TaWMoRh (P4mm)
functional: PET-OMat-S (machine-learned potential)
remark: without LO-TO splitting
maximum zone-center phonon frequency (no LO-TO splitting): 238 cm^-1

Y6WO12 (yttrium tungsten oxide) (R-3), -2.4% uniaxial strain along [0001]
functional: r²SCAN
remark: without LO-TO splitting
maximum zone-center phonon frequency (no LO-TO splitting): 816 cm^-1

CdSiPBi (I212121), +2.4% uniaxial strain along [010], other dimensions held
functional: r²SCAN
remark: without LO-TO splitting
maximum zone-center phonon frequency (no LO-TO splitting): 403 cm^-1

FrGaO2 (francium gallium oxide) (I-42d)
functional: PET-MAD-S 1.6+D3(BJ) (machine-learned potential)
remark: without LO-TO splitting
maximum zone-center phonon frequency (no LO-TO splitting): 822 cm^-1